Crystal	Space group	System	Functional	Result
Sc5IrIn4	P4/mmm	-	SCAN+rVV10	spectral reflectance at 589 nm 51.13 %; refractive index at a wavelength of 589 nm 3.337; extinction coefficient at 589 nm 2.916; refractive index at a wavelength of 193 nm 0.805; extinction coefficient at 193 nm 2.347
Ti2As	Pnma	on the lattice of Ti2P	r2SCAN+rVV10	density of states within about 0.4 eV of the Fermi energy 0.708 states/eV per atom
Ir₅NiSe₈	F-43m	-	DFT-PBEsol	density of states within about 0.4 eV of the Fermi energy 0.513 states/eV per atom
Ba₂IrPtSe₆	Fm-3m	pressure: 4 GPa	DFT-PBEsol	volume 23.7 A^3/atom